Q: What does DFT (LDA) give for Li₈Pb (I4/mmm, no. 139) (on the lattice of Li8Ge)?
A: The density of states within about 0.2 eV of the Fermi energy is 0.373 states/eV per atom.

Task: estimate the DFT-PBEsol result for Mn₃PtNi₂ (Cmmm, no. 65) (remark: not the ground state).
Answer: density of states within about 0.2 eV of the Fermi energy 0.654 states/eV per atom, spin polarisation near the Fermi level -33.28 % and maximum atom-resolved spin moment 3.544 μ_B

Q: What does optB86b-vdW give for VMo3 (Fm-3m) (at 7.5 GPa)?
A: The density of states within about 0.2 eV of the Fermi energy is 0.540 states/eV per atom and the mean Fermi velocity ⟨vF⟩ is 6.482 10⁵ m/s.

Q: What does OFR2 give for Mn₃Co₅ (Pmm2, no. 25) (remark: doubtful)?
A: The density of states within about 0.2 eV of the Fermi energy is 1.093 states/eV per atom, the spin polarisation near the Fermi level is 8.97 % and the maximum atom-resolved spin moment is 1.278 μ_B.

Task: estimate the r2SCAN+rVV10+SOC result for Hf4MnRh3 (P4/mmm).
Answer: density of states within about 0.2 eV of the Fermi energy 0.580 states/eV per atom

Task: estimate the DFT-PBEsol result for SrIn (R-3m) (started as R-3m).
Answer: density of states within about 0.2 eV of the Fermi energy 0.366 states/eV per atom, mean Fermi velocity ⟨vF⟩ 2.934 10⁵ m/s, VRH shear modulus G 14.49 GPa, Young's modulus (Voigt–Reuss–Hill average) 36.11 GPa, elastic modulus C11 46.79 GPa and elastic modulus C12 23.05 GPa

Q: What does DFT-PBEsol give for Ti₂W₃Ni (C2, no. 5) (at 2 GPa)?
A: The density of states within about 0.2 eV of the Fermi energy is 0.961 states/eV per atom.

Q: What does DFT-r2SCAN give for TaRuCu₂ (Pmmn, no. 59)?
A: The density of states within about 0.2 eV of the Fermi energy is 0.625 states/eV per atom.

Task: estimate the MS2 result for B2 RuAl (Pm-3m).
Answer: density of states within about 0.2 eV of the Fermi energy 0.784 states/eV per atom and mean Fermi velocity ⟨vF⟩ 5.586 10⁵ m/s

Task: estimate the LDA+SOC result for α-TiAu (+2% biaxial strain in the (001) plane, other dimensions held).
Answer: density of states within about 0.2 eV of the Fermi energy 0.581 states/eV per atom and mean Fermi velocity ⟨vF⟩ 3.616 10⁵ m/s

Task: estimate the DFT-HSE06 result for SrReTeO6 (P312) (remark: doubtful: the run may have ended in a false, metastable or unconverged electronic or spin state).
Answer: density of states within about 0.2 eV of the Fermi energy 0.115 states/eV per atom and spin polarisation near the Fermi level 100 %

Task: estimate the MS0 result for Ga₄NAs₃ (Cm, no. 8) (at 2.5 GPa).
Answer: density of states within about 0.2 eV of the Fermi energy 0.031 states/eV per atom